Simulation summary

## W₃Al [No. 223]
GGA-PBEsol results
density of states N(E) averaged over approximately EF ± 0.4 eV: 0.390 states/eV per atom

## Nb2Pt3S8Se2 [P-3m1], neutral S-on-Nb antisite, 45-atom cell
rVV10 results
remark: doubtful: the cells may differ in a second way, such as a distortion that only some of them made, so their differences needn't come from the stated change
density of states N(E) averaged over approximately EF ± 0.4 eV: 0.272 states/eV per atom

## Ni₃Ga₇ [No. 229], neutral Ni self-interstitial, 40-atom supercell
SOGGA results
density of states N(E) averaged over approximately EF ± 0.4 eV: 0.289 states/eV per atom

## Ti3TaSn2 [P-3m1], neutral Sn-on-Ta antisite, 54-atom cell
WC results
density of states N(E) averaged over approximately EF ± 0.4 eV: 0.859 states/eV per atom

## ordered Hf₀.₅Ti₀.₅Ni₂ [No. 216], substitutional Pt impurity at the Ni site, sublattice concentration 1/16
HSE06 hybrid DFT results
density of states N(E) averaged over approximately EF ± 0.4 eV: 0.515 states/eV per atom

## Hf₃ZrSe₇Te [No. 156], neutral Hf vacancy (site 2 of 3), 36-atom supercell
mBEEF results
density of states N(E) averaged over approximately EF ± 0.4 eV: 0.306 states/eV per atom

## Pd₂Co₂Ni₂SiGe₂ [No. 6]
r2SCAN meta-GGA results
remark: doubtful
density of states N(E) averaged over approximately EF ± 0.4 eV: 0.414 states/eV per atom
DOS spin polarization near EF: -39.48 %
maximum spin magnetic moment on a single atom: 1.675 Bohr magnetons
enthalpy of mixing ΔH_mix from the Amm2 end members Pd₂Co₂Ni₂Ge₃ and Pd₂Co₂Ni₂Si₃: -17.34 meV atom⁻¹

## Mg₁₅Sb [No. 187]
HISS results
density of states N(E) averaged over approximately EF ± 0.4 eV: 0.326 states/eV per atom

## MgZr₂In [No. 123]
HSE06 hybrid DFT results
density of states N(E) averaged over approximately EF ± 0.4 eV: 0.668 states/eV per atom

## V₂Fe₃S₄ [No. 8]
GGA-PBEsol results
density of states N(E) averaged over approximately EF ± 0.4 eV: 0.799 states/eV per atom
DOS spin polarization near EF: -15.21 %
maximum spin magnetic moment on a single atom: 1.863 Bohr magnetons
enthalpy of mixing ΔH_mix from the I4/m end members V₅S₄ and Fe₅S₄: 30.66 meV atom⁻¹

## LaPt₂Ge [No. 62]
GGA-PBEsol results
density of states N(E) averaged over approximately EF ± 0.4 eV: 0.379 states/eV per atom
Hill-averaged shear modulus GH: 36.20 GPa
VRH Young's modulus: 99.55 GPa
Poisson's ratio (Hill): 0.375
polycrystalline longitudinal sound velocity: 3.746 km/s
polycrystalline transverse sound velocity: 1.675 km/s

## Rh₃Al [No. 139], substitutional Ge impurity at the Al site, sublattice concentration 1/8
r2SCAN meta-GGA results
density of states N(E) averaged over approximately EF ± 0.4 eV: 0.835 states/eV per atom